{"compound": "inward diffusion of O at the Al/Ru-terminated RuAl(110) surface", "system": "1.3 O atoms/nm², from its most stable site on the surface to that up to 2.15 Å deep", "method": "RPBE + harmonic transition-state theory on rescaled rev-vdW-DF2 geometries and vibrations", "remark": "not checked against measurements", "log₁₀(k/s⁻¹) at 200 °C": -11.7, "log₁₀(k/s⁻¹) at 300 °C": -7.3, "log₁₀(k/s⁻¹) at 400 °C": -4.1}
{"compound": "the aqueous cleavage of the Ge-N bond of GeF3-NH2 (a cluster model of the oxidised surface of a nitride of Ge) by HF2⁻", "system": "3 further explicit waters, etchant at 1 mol/L, associative path", "method": "LC-ωPBE-D3(BJ)/SMD//B3LYP-D4", "remark": "this method missed its lab check; the change with temperature is unreliable; another path, with a much lower barrier, may be taken instead", "common logarithm of the transition-state theory (TST) rate per bond per second in 1 molar etchant at 80 °C": 2.4}
{"compound": "a-GaZnO (Ga:Zn = 1:1)", "system": "O atom (bonded to 4 Zn; 3.14 Å from the defect) at an O vacancy holding one H (charge +1; as H on metal; the missing O was bonded to 2 Ga and 1 Zn; nearest metals Ga at 1.8 Å, Zn at 2.1 Å, Ga at 2.8 Å, Zn at 2.9 Å and Ga at 3.2 Å)", "method": "r2SCAN", "remark": "not checked against measurements; a learned potential made the glass; without the cell's charged background, about 0.2 eV higher per unit of positive charge; with the core hole its sign may differ", "ΔEB(O 1s, initial state) with respect to the pristine-film O average [eV]": -0.49, "initial-state O 1s core-level binding energy shift relative to the same atom in the defect-free structure [eV]": 0.09}
{"compound": "amorphous Al2O3 with a surface F coverage of 7.2 nm⁻²", "system": "etch step *AlF + *O + HF(g) + H2O(g) → *AlF-F + *O-H + H2O(g) (HF splitting its H-F bond over AlF and O, with H2O as the proton's relay), site of one Al bound at the start to F at 1.78 Å plus O at 1.80, 1.88, 1.88 and 1.88 Å, in a 1.11 nm² cell", "method": "r2SCAN+rVV10", "remark": "one patch of a glass that a learned potential made; one site of one small amorphous model; the saddle covers only a later part of the step; the surface is metastable, as it has a lower form", "Al-F distance at the transition state (a bond that the reaction forms) [Å]": 1.66, "O-H bond length at the saddle point, shorter of two new bonds [angstrom]": 0.96, "O-H bond length at the saddle point, longer of two new bonds [angstrom]": 0.99, "fluorine–hydrogen separation in the transition state for the bond that breaks [angstrom]": 2.43, "oxygen–hydrogen separation in the transition state for the bond that breaks [angstrom]": 1.71}
{"compound": "cyclo-CH(O)CHCHCHCH_ads at the Ir(100) surface", "method": "r2SCAN+rVV10//rev-vdW-DF2", "remark": "the same calculation in rev-vdW-DF2 missed its lab check", "formation energy E_f with respect to gaseous H2O, CH4 and H2 [eV]": 4.32}
{"compound": "zirconium monocarbide", "space_group": "Fm-3m, #225", "system": "vacancy-assisted Cd migration, substitutional on the Zr site, paired with V_Zr", "method": "r2SCAN", "QTAIM charge of Cd in the ground-state configuration [e]": 0.44, "Cd magnetic moment in the lowest-energy configuration [μB]": 0, "ground-state relaxation volume [Å3]": -2.3, "shortest Cd-C distance in the lowest-energy state [angstrom]": 2.40}
{"compound": "gaseous SiMe2Ph", "system": "name: dimethyl(phenyl)silicon", "method": "binary-encounter-Bethe (BEB) theory on G0W0 levels//ωB97X-D3(BJ)", "remark": "not checked against measurements", "total cross section for ionization by electron impact at 50 eV [Å²]": 23.7, "total cross section for ionization by electron impact at 70 eV [Å²]": 24.5, "total cross section for ionization by electron impact at 100 eV [Å²]": 23.4, "total cross section for ionization by electron impact at 200 eV [Å²]": 18.1, "total cross section for ionization by electron impact at 500 eV [Å²]": 10.4, "total cross section for ionization by electron impact at 1000 eV [Å²]": 6.26}
{"compound": "five-coordinate site of α-AlF3(01-12)", "system": "ligand transfer F* + CCl4 → Cl* + CFCl3, which hands Cl to a top Al atom (originally bonded to 5 F), surface area of 1.92 nm² per cell", "method": "r2SCAN+rVV10", "remark": "not checked against measurements", "adsorption energy E_ads prior to reaction, with negative values for exothermic adsorption [eV]": -0.69, "reaction energy from the separated reactants to the adsorbed products, before desorption [eV]": -0.21}
{"compound": "initially bare Mo(211), after adsorbing 8.3 S per nm²", "system": "0.97 nm² cell", "method": "r2SCAN+rVV10", "remark": "a rebuilt layer, which a real surface needn't reach; from a provisional projection; r2SCAN+rVV10's magnetism here may be an artefact", "average S–Mo ICOHP of added S bonded to 3 Mo [eV]": -3.37, "avg. S-Mo bond order from ICOBI, added S on 3 Mo": 0.59}
{"compound": "a-GaZnO (Ga:Zn = 5:1)", "system": "O atom (bonded to 3 Ga at 1.84 to 1.88 Å), defect-free, melt-quenched sample 7", "method": "r2SCAN with semicore states", "remark": "such values missed their lab check; a learned potential made the glass", "nuclear quadrupole coupling constant C_Q of ¹⁷O [MHz]": 5.47}
{"compound": "IGZO", "space_group": "P2/m, #10", "system": "V_{In}–Si_{Ga} center, cation-ordered, 6-fold O-coordinated In site at a mean 2.19 Å, total moment 1 μB (charge +1) and 2 μB (charge 0), metastable at charges +1 and 0", "method": "DD-r2SCAN", "remark": "the same atoms are lower as another defect; may be a broken-symmetry spin state; one charge is never the lowest (negative U); from an extrapolated curve; such values missed their lab check", "Franck–Condon relaxation energy in charge state +1 after a vertical transition from charge state 0 [eV]": 0.78, "electron–phonon coupling strength (Huang–Rhys factor) in charge state +1, from the geometry of charge state 0": 28}
{"compound": "surface-fluorinated monoclinic HfO2(001) bearing 7.6 bridging fluorine atoms per square nanometer", "system": "N atom (bonded to 2 C, and to Hf of the surface) of intact adsorbed pyridine, coverage = 0.95/nm2", "method": "PBEsol ΔSCF on r2SCAN+rVV10 geometries", "remark": "not checked against measurements; one of several forms of this termination; the surface is metastable, as it has a lower form", "N 1s binding energy shift referenced to N bonded to 2 C in gaseous C5H5N [eV]": 0.93}
{"compound": "interstitial H near the interface of GeO2 on Ge(001)", "system": "2.5 Å into the Ge from interface 2, bonded to 1 O at charge +1, bonded to 1 Ge at charge -1", "method": "HISS", "remark": "one site in one model; shallow levels aren't counted; includes a wider rearrangement of the stack; its depth differs with its charge", "equilibrium trap charge state with EF at Ev of Ge [e]": 1, "defect charge state with the Fermi level at the Ge conduction band edge [e]": -1}
{"compound": "a-InGaO (In:Ga = 3:1)", "system": "O atom (bonded to 3 In and 1 Ga; 3.42 Å from the defect) at an O vacancy (charge 0; the missing O was bonded to 4 In; nearest metals In at 1.8 Å, In at 2.0 Å, In at 2.4 Å, In at 2.6 Å and In at 3.3 Å)", "method": "HSE06 on r2SCAN geometries", "remark": "such values missed their lab check; a learned potential made the glass; it may ionize in a larger cell; the sign means little, as η is near 1", "nuclear quadrupole coupling constant C_Q of ¹⁷O [MHz]": 1.62}
{"compound": "substitutional Cl on the Si site at the Si-terminated NiSi2(111)/Ta-terminated WC-type TaN(0001) coincidence interface", "system": "Si-site substitutional solute 0.6 Å off the interface plane, 1 solute per 0.88 nm², 7:12 surface-cell ratio, 10.9° in-plane rotation, TaN under -1% and -1% strain", "method": "r2SCAN", "remark": "not checked against measurements; an idealized interface, with no sites tried inside the TaN", "segregation energy relative to a substitutional site in bulk NiSi2 (negative = favorable segregation) [eV]": -1.11}
{"compound": "tetragonal (P42/nmc) HfO2 co-doped with 6.25 at.% Y and 6.25 at.% V (cation basis)", "system": "unstressed, disorder represented by a single Hf28Y2V2O64 quasirandom cell", "method": "r2SCAN+rVV10", "remark": "the tetragonal cell is distorted, and is tetragonal only on average", "average effective coordination number of Y": 7.5, "average bond distance of Y to its bonded neighbors [angstrom]": 2.304, "average effective coordination number of Hf": 6.5, "average bond distance of Hf to its bonded neighbors [angstrom]": 2.127, "average effective coordination number of V": 4.0, "average bond distance of V to its bonded neighbors [angstrom]": 1.743}